Relaxed structures from a DFT study of Si on P's site at the P core of the 30° Shockley partial in GaP (F-43m)

They can include metastable forms and reference structures, such as a clean host or a free molecule. Learned potentials proposed many of the starting structures, and made any amorphous part.

The defect in the dipole's cell (Ga288P287Si, charge -1), relaxed in r2SCAN:
576
Lattice="20.6184 -18.908 0.9328 19.5518 18.908 -0.8187 0 0 15.4207" pbc="T T T"
P 12.015 9.049 -0.344
Ga 27.622 9.831 -0.276
P 16.53 5.894 -0.177
Ga 25.439 6.672 -0.196
P 18.739 9.033 -0.157
P 25.411 9.029 -0.2
Ga 14.26 9.825 -0.224
Ga 20.966 9.814 -0.15
P 14.286 12.192 -0.198
P 21.069 2.742 -0.066
Ga 16.59 3.534 -0.115
Ga 23.284 3.529 -0.091
P 23.222 5.888 -0.144
Ga 18.761 6.672 -0.145
P 20.969 12.175 -0.116
Ga 16.529 12.97 -0.126
Ga 23.191 12.959 -0.144
P 23.214 15.319 -0.071
Ga 14.615 0.386 0.046
P 16.593 15.332 -0.043
Ga 18.835 16.133 -0.018
P 18.974 -0.4 0.071
Ga 21.182 0.383 0.05
Ga 25.825 -2.745 0.23
P 12.456 -0.437 0.154
Ga 12.499 -2.8 0.273
P 28.167 -6.667 0.388
P 30.426 -3.447 0.388
Ga 10.32 -6.056 0.45
Ga 30.408 -5.834 0.48
P 10.35 -3.743 0.46
P 8.071 -6.738 0.572
Ga 5.868 -2.789 0.687
Ga 32.694 -2.701 0.826
P 5.906 -0.411 0.826
Ga 3.761 0.423 0.93
P 39.644 -0.407 1.058
Ga 37.441 0.395 1.117
P 32.869 -0.355 1.228
P 4.06 2.773 1.156
Ga 6.332 3.542 1.218
P 6.385 5.907 1.319
Ga 33.165 3.602 1.441
P 33.201 5.951 1.477
Ga 8.638 6.671 1.501
P 9.21 -0.605 1.641
P 10.981 2.696 1.623
P 30.953 2.886 1.609
Ga 28.759 6.729 1.611
P 28.744 9.074 1.632
Ga 10.894 9.862 1.558
Ga 13.21 3.524 1.726
P 13.159 5.891 1.656
P 26.559 5.901 1.723
Ga 15.397 6.674 1.736
P 15.384 9.039 1.716
Ga 24.3 9.811 1.736
P 17.72 2.744 1.839
P 24.405 2.747 1.84
Ga 19.942 3.527 1.849
Ga 26.614 3.539 1.777
P 19.882 5.887 1.792
Ga 22.105 6.669 1.783
P 22.079 9.028 1.773
Ga 17.62 9.819 1.768
P 17.636 12.181 1.804
P 24.295 12.168 1.766
Ga 19.867 12.968 1.821
P 28.888 -0.39 1.883
Ga 24.536 0.388 1.939
P 19.918 15.33 1.902
Ga 22.145 16.13 1.884
P 15.647 -0.401 2.033
P 22.326 -0.404 1.977
Ga 11.307 0.369 2.005
Ga 17.856 0.388 1.993
P 18.012 -16.145 2.12
Ga 20.235 -15.345 2.088
P 20.233 -3.545 2.109
Ga 15.776 -2.759 2.134
Ga 22.456 -2.761 2.111
P 20.298 -12.984 2.164
Ga 15.866 -12.186 2.223
Ga 22.529 -12.197 2.174
P 15.87 -9.832 2.248
P 22.55 -9.835 2.202
Ga 24.786 -9.052 2.245
Ga 18.089 -9.045 2.204
P 18.068 -6.687 2.189
P 24.778 -6.689 2.22
Ga 20.29 -5.903 2.173
P 13.572 -3.565 2.222
P 26.973 -3.533 2.199
Ga 29.205 -2.708 2.239
Ga 30.941 0.628 2.241
Ga 13.615 -5.922 2.264
Ga 27.013 -5.894 2.289
Ga 9.195 -2.893 2.313
P 29.277 -9.856 2.393
Ga 11.421 -9.075 2.371
P 11.407 -6.728 2.399
P 31.533 -6.664 2.443
Ga 6.959 -5.96 2.512
P 6.975 -3.61 2.564
Ga 7.215 0.388 2.636
Ga 33.786 -5.91 2.652
P 33.839 -3.548 2.735
Ga 36.105 -2.778 2.826
P 2.728 -0.408 2.86
Ga 0.533 0.403 2.917
P 36.339 -0.419 3.027
Ga 34.146 0.362 3.125
P 7.498 2.711 3.135
P 34.25 2.752 3.326
Ga 32.098 6.721 3.425
Ga 9.783 3.445 3.478
Ga 29.886 3.696 3.548
P 9.771 5.839 3.457
P 29.859 6.019 3.539
P 12.014 9.044 3.511
Ga 12.012 6.662 3.559
Ga 14.256 9.826 3.632
Ga 27.633 9.834 3.578
P 14.345 2.738 3.701
P 27.727 2.758 3.697
Ga 16.582 3.524 3.748
P 16.525 5.886 3.68
P 23.228 5.89 3.709
Ga 18.757 6.669 3.712
Ga 25.445 6.681 3.656
P 18.739 9.031 3.698
P 25.417 9.039 3.654
Ga 20.968 9.816 3.705
P 14.277 12.195 3.66
P 20.979 12.179 3.737
Ga 16.52 12.97 3.733
Ga 23.205 12.968 3.711
Ga 27.803 0.375 3.827
P 21.072 2.743 3.786
Ga 23.286 3.53 3.761
P 16.575 15.331 3.823
P 23.256 15.333 3.78
Ga 18.814 16.129 3.843
P 19.002 -0.403 3.913
P 25.607 -0.404 3.905
Ga 14.472 0.385 3.934
Ga 21.207 0.386 3.893
P 21.332 -16.138 4.011
Ga 23.572 -15.34 4.022
Ga 19.112 -2.76 4.028
P 12.229 -0.421 4.043
Ga 16.905 -15.352 4.065
P 16.965 -12.989 4.133
P 23.641 -12.979 4.106
Ga 19.186 -12.196 4.1
P 19.201 -9.835 4.128
Ga 21.428 -9.049 4.127
P 21.412 -6.689 4.109
Ga 16.953 -5.906 4.118
Ga 23.642 -5.908 4.133
P 16.9 -3.549 4.059
P 23.588 -3.549 4.061
Ga 12.444 -2.774 4.139
Ga 25.816 -2.754 4.093
Ga 25.884 -12.199 4.169
P 25.915 -9.83 4.187
Ga 14.761 -9.052 4.185
P 14.74 -6.699 4.176
P 28.17 -6.661 4.242
P 30.441 -3.442 4.239
P 12.548 -9.846 4.268
Ga 28.158 -9.038 4.292
Ga 10.265 -5.906 4.316
Ga 30.413 -5.83 4.333
P 10.225 -3.52 4.328
P 8.063 -6.721 4.427
Ga 5.936 -2.79 4.538
P 6.174 -0.421 4.631
Ga 32.732 -2.732 4.669
Ga 3.935 0.397 4.749
Ga 31.01 0.624 4.723
P 39.578 -0.409 4.932
Ga 37.379 0.397 5.002
P 4.088 2.761 5
P 33.061 -0.412 5.073
Ga 6.348 3.531 5.06
P 6.394 5.901 5.162
Ga 33.186 3.607 5.276
P 33.209 5.954 5.333
Ga 8.643 6.67 5.345
P 30.989 2.87 5.425
Ga 10.894 9.865 5.411
P 10.938 2.673 5.502
P 13.147 5.874 5.516
Ga 28.754 6.737 5.49
P 28.742 9.08 5.495
Ga 13.189 3.501 5.599
Ga 26.605 3.544 5.612
P 19.884 5.887 5.646
P 26.555 5.905 5.579
Ga 15.389 6.665 5.593
Ga 22.107 6.668 5.636
P 15.381 9.032 5.569
P 22.077 9.026 5.628
Ga 17.619 9.814 5.623
Ga 24.298 9.806 5.592
P 24.289 12.162 5.627
P 29.066 -0.34 5.729
P 17.725 2.745 5.693
P 24.398 2.747 5.696
Ga 19.947 3.527 5.703
P 17.639 12.177 5.654
Ga 19.87 12.967 5.672
P 19.925 15.33 5.747
Ga 22.152 16.135 5.725
P 15.667 -0.405 5.837
P 22.302 -0.406 5.844
Ga 17.87 0.388 5.815
Ga 24.503 0.388 5.818
Ga 20.224 -15.343 5.948
P 17.998 -16.143 5.98
P 20.293 -12.982 6.021
Ga 22.524 -12.19 6.032
P 18.067 -6.686 6.049
Ga 20.288 -5.904 6.031
P 13.574 -3.567 6.049
P 20.229 -3.546 5.97
Ga 15.777 -2.763 5.976
Ga 22.451 -2.762 5.97
Ga 11.171 0.357 6.038
Ga 15.871 -12.184 6.075
P 15.873 -9.831 6.102
P 22.551 -9.828 6.058
Ga 18.09 -9.044 6.061
Ga 24.788 -9.045 6.104
P 24.785 -6.68 6.076
Ga 13.619 -5.924 6.105
Ga 27.023 -5.882 6.144
P 26.995 -3.516 6.052
Ga 29.234 -2.676 6.088
P 29.279 -9.857 6.242
Ga 11.421 -9.078 6.196
P 11.409 -6.732 6.194
P 31.53 -6.662 6.299
Ga 6.952 -5.973 6.38
Ga 9.159 -2.893 6.372
Ga 33.781 -5.908 6.516
P 6.949 -3.628 6.456
P 33.827 -3.544 6.614
Ga 36.088 -2.766 6.694
P 2.762 -0.401 6.651
Ga 0.56 0.403 6.724
Ga 7.078 0.41 6.677
P 36.269 -0.403 6.926
P 9.144 -0.604 7.035
Ga 34.059 0.421 7.048
P 7.463 2.74 7.009
P 34.237 2.785 7.193
Ga 9.761 3.477 7.348
P 9.762 5.86 7.309
Ga 32.09 6.725 7.278
Ga 29.893 3.592 7.382
P 29.873 5.949 7.385
Ga 12.009 6.67 7.415
P 12.014 9.049 7.364
Ga 27.622 9.831 7.436
P 27.708 2.773 7.542
P 16.531 5.895 7.535
Ga 25.439 6.672 7.514
P 25.411 9.029 7.51
Ga 14.26 9.825 7.486
P 14.286 12.191 7.511
Ga 27.878 0.421 7.62
P 14.368 2.739 7.556
P 21.069 2.742 7.644
Ga 16.591 3.535 7.602
Ga 23.284 3.529 7.619
P 23.222 5.888 7.565
Ga 18.761 6.672 7.567
P 18.739 9.033 7.554
Ga 20.966 9.815 7.56
P 20.969 12.175 7.593
Ga 16.529 12.97 7.584
Ga 23.191 12.959 7.567
P 23.214 15.319 7.638
P 25.665 -0.392 7.731
P 16.593 15.332 7.668
Ga 18.835 16.133 7.693
P 12.452 -0.433 7.845
P 18.968 -0.4 7.774
Ga 14.613 0.388 7.775
Ga 21.178 0.383 7.755
P 21.341 -16.139 7.857
Ga 16.904 -15.346 7.928
Ga 23.581 -15.344 7.867
P 16.882 -3.543 7.919
P 23.595 -3.542 7.914
Ga 19.096 -2.757 7.883
Ga 25.825 -2.745 7.941
P 16.963 -12.984 7.991
P 23.645 -12.982 7.953
Ga 19.185 -12.194 7.958
Ga 25.891 -12.209 8.018
P 19.203 -9.833 7.985
P 25.917 -9.838 8.04
Ga 14.751 -9.056 8.037
Ga 21.429 -9.047 7.984
P 14.728 -6.704 8.027
P 21.415 -6.686 7.965
Ga 16.941 -5.901 7.973
Ga 23.646 -5.902 7.988
Ga 12.497 -2.799 7.999
P 12.528 -9.829 8.123
Ga 28.159 -9.046 8.146
P 28.167 -6.667 8.098
P 30.426 -3.447 8.099
Ga 10.32 -6.054 8.166
Ga 30.408 -5.834 8.19
P 10.347 -3.741 8.168
P 8.072 -6.737 8.283
Ga 5.868 -2.789 8.4
Ga 32.694 -2.701 8.536
P 5.906 -0.411 8.53
Ga 3.761 0.424 8.638
P 39.645 -0.407 8.771
Ga 37.442 0.395 8.829
P 32.869 -0.355 8.939
P 4.061 2.773 8.866
Ga 6.336 3.539 8.932
P 6.387 5.905 9.029
Ga 33.165 3.603 9.152
P 33.201 5.951 9.188
Ga 8.643 6.665 9.209
P 9.219 -0.594 9.294
P 10.972 2.71 9.314
P 30.953 2.886 9.319
Ga 28.758 6.728 9.321
P 28.743 9.072 9.342
Ga 10.895 9.862 9.268
Ga 13.207 3.528 9.447
P 13.16 5.896 9.365
P 26.558 5.9 9.433
Ga 15.398 6.679 9.449
P 15.386 9.043 9.426
Ga 24.301 9.812 9.447
P 24.404 2.746 9.55
Ga 26.613 3.538 9.487
P 19.884 5.889 9.502
Ga 22.106 6.67 9.493
P 22.08 9.03 9.483
Ga 17.622 9.822 9.479
P 17.638 12.184 9.514
P 24.297 12.17 9.476
Ga 19.869 12.97 9.532
P 28.887 -0.39 9.593
Ga 24.532 0.388 9.648
P 17.722 2.747 9.552
Ga 19.942 3.529 9.559
P 19.921 15.332 9.613
Ga 22.15 16.131 9.595
P 22.321 -0.403 9.684
Ga 11.302 0.389 9.719
Ga 17.852 0.387 9.699
P 18.012 -16.144 9.832
Ga 20.235 -15.345 9.8
P 20.23 -3.543 9.82
Ga 22.452 -2.76 9.821
Ga 15.763 -2.75 9.845
P 15.65 -0.39 9.756
P 20.298 -12.984 9.875
Ga 15.865 -12.183 9.932
Ga 22.529 -12.197 9.886
P 22.55 -9.835 9.913
Ga 18.087 -9.043 9.914
P 18.065 -6.685 9.899
P 24.777 -6.689 9.931
Ga 20.287 -5.901 9.883
P 13.573 -3.587 9.931
P 26.972 -3.534 9.91
Ga 29.204 -2.708 9.95
P 15.868 -9.829 9.956
Ga 24.786 -9.052 9.957
Ga 13.618 -5.929 9.964
Ga 27.013 -5.895 10
Ga 9.204 -2.876 10.025
Ga 30.94 0.628 9.952
P 29.279 -9.86 10.101
Ga 11.419 -9.075 10.082
P 11.405 -6.73 10.111
P 31.533 -6.664 10.152
Ga 6.961 -5.957 10.224
P 6.983 -3.606 10.272
Ga 7.233 0.386 10.33
Ga 33.786 -5.91 10.362
P 33.84 -3.547 10.445
Ga 36.105 -2.777 10.537
P 2.737 -0.408 10.573
Ga 0.539 0.402 10.629
P 36.339 -0.418 10.738
Ga 34.146 0.363 10.836
P 7.508 2.709 10.844
P 34.249 2.753 11.036
Ga 32.097 6.722 11.135
Ga 9.798 3.442 11.194
P 9.774 5.839 11.166
P 29.858 6.018 11.25
P 12.015 9.047 11.221
Ga 29.885 3.695 11.258
Ga 12.013 6.665 11.27
Ga 14.257 9.829 11.342
Ga 27.627 9.827 11.288
P 14.364 2.757 11.407
P 27.726 2.757 11.407
P 16.534 5.902 11.391
P 23.226 5.888 11.419
Ga 18.763 6.679 11.423
Ga 25.443 6.678 11.367
P 18.744 9.039 11.408
P 25.412 9.034 11.364
Ga 20.972 9.822 11.415
P 14.279 12.198 11.37
P 20.983 12.184 11.447
Ga 16.522 12.972 11.444
Ga 23.209 12.972 11.421
Ga 27.8 0.374 11.537
P 21.071 2.743 11.496
Ga 16.583 3.541 11.457
Ga 23.284 3.529 11.472
P 16.577 15.333 11.533
P 23.263 15.336 11.491
P 19 -0.4 11.623
P 25.604 -0.404 11.615
Ga 21.203 0.385 11.602
Ga 18.817 16.13 11.553
P 21.335 -16.138 11.722
Ga 23.576 -15.342 11.733
Ga 19.104 -2.757 11.738
Ga 14.435 0.39 11.656
Ga 16.905 -15.349 11.776
P 16.963 -12.986 11.844
P 23.643 -12.98 11.816
Ga 19.185 -12.195 11.811
P 19.199 -9.833 11.839
Ga 21.426 -9.048 11.837
P 21.409 -6.688 11.82
Ga 16.947 -5.901 11.828
Ga 23.64 -5.907 11.843
P 16.894 -3.546 11.768
P 23.585 -3.549 11.771
Ga 12.445 -2.763 11.847
Ga 25.814 -2.754 11.803
Si 12.204 -0.424 11.754
Ga 25.888 -12.201 11.88
P 25.917 -9.832 11.897
Ga 14.759 -9.05 11.895
P 14.736 -6.701 11.886
P 30.441 -3.443 11.949
P 12.546 -9.846 11.978
Ga 28.161 -9.043 12.002
P 28.171 -6.664 11.952
Ga 10.251 -5.906 12.027
Ga 30.413 -5.831 12.043
P 10.224 -3.537 12.04
P 8.054 -6.733 12.138
Ga 5.946 -2.788 12.248
P 6.198 -0.42 12.341
Ga 32.732 -2.732 12.379
Ga 31.009 0.624 12.433
Ga 3.953 0.395 12.46
P 39.582 -0.408 12.642
Ga 37.382 0.398 12.712
P 4.094 2.76 12.711
P 33.06 -0.412 12.783
Ga 6.356 3.527 12.768
P 6.397 5.898 12.872
Ga 33.186 3.608 12.987
P 33.209 5.955 13.043
P 30.989 2.869 13.136
Ga 8.647 6.666 13.055
Ga 10.895 9.864 13.122
P 10.937 2.682 13.226
P 13.15 5.879 13.226
Ga 28.753 6.736 13.201
P 28.741 9.078 13.205
Ga 13.186 3.503 13.295
Ga 26.604 3.543 13.323
P 26.554 5.904 13.289
Ga 15.39 6.67 13.301
Ga 22.107 6.669 13.347
P 15.383 9.036 13.28
P 22.078 9.028 13.339
Ga 17.621 9.817 13.333
Ga 24.299 9.807 13.303
P 24.29 12.163 13.338
P 29.065 -0.34 13.438
P 17.727 2.747 13.4
P 24.397 2.746 13.406
Ga 19.946 3.529 13.413
P 19.885 5.889 13.356
P 17.64 12.18 13.365
Ga 19.872 12.969 13.382
Ga 22.157 16.136 13.434
P 15.685 -0.4 13.543
Ga 17.877 0.387 13.534
Ga 24.501 0.387 13.528
P 19.928 15.331 13.457
P 22.3 -0.406 13.555
P 17.999 -16.142 13.69
Ga 20.226 -15.343 13.658
P 20.293 -12.981 13.731
Ga 22.525 -12.19 13.742
Ga 20.285 -5.902 13.742
P 20.227 -3.545 13.68
Ga 15.767 -2.755 13.685
Ga 22.448 -2.762 13.68
Ga 11.149 0.334 13.738
Ga 15.87 -12.18 13.786
P 15.87 -9.827 13.816
P 22.551 -9.828 13.768
Ga 18.088 -9.042 13.772
Ga 24.788 -9.045 13.813
P 18.063 -6.685 13.758
P 24.785 -6.681 13.785
Ga 13.621 -5.927 13.822
P 13.574 -3.586 13.755
P 26.994 -3.516 13.761
Ga 29.233 -2.676 13.797
Ga 11.419 -9.078 13.906
P 11.408 -6.734 13.901
Ga 27.023 -5.883 13.853
P 29.28 -9.86 13.954
P 31.53 -6.662 14.009
Ga 6.953 -5.97 14.089
Ga 9.17 -2.882 14.083
Ga 33.782 -5.907 14.227
P 6.957 -3.623 14.168
P 33.827 -3.544 14.324
Ga 36.089 -2.766 14.404
P 2.769 -0.4 14.359
Ga 0.566 0.403 14.434
Ga 7.094 0.404 14.401
P 36.27 -0.402 14.635
P 7.465 2.739 14.723
P 9.159 -0.594 14.801
Ga 34.059 0.421 14.758
P 34.237 2.785 14.903
P 9.761 5.863 15.031
Ga 32.089 6.726 14.989
Ga 9.761 3.48 15.053
Ga 29.893 3.592 15.093
P 29.873 5.949 15.096
Ga 12.009 6.669 15.123
Ga 27.878 0.421 15.33
P 14.367 2.737 15.259
P 27.708 2.773 15.253
P 25.665 -0.392 15.441
P 21.343 -16.139 15.566
Ga 16.904 -15.346 15.638
Ga 23.584 -15.344 15.575
P 16.883 -3.544 15.624
P 23.595 -3.542 15.624
Ga 19.097 -2.758 15.596
P 16.963 -12.983 15.701
P 23.646 -12.983 15.662
Ga 19.185 -12.194 15.668
Ga 25.892 -12.21 15.727
P 19.203 -9.833 15.694
P 25.917 -9.838 15.75
Ga 21.429 -9.047 15.693
P 14.727 -6.702 15.749
P 21.415 -6.686 15.674
Ga 16.941 -5.902 15.686
Ga 23.646 -5.902 15.697
P 12.528 -9.828 15.834
Ga 14.751 -9.054 15.754
Ga 28.159 -9.046 15.856
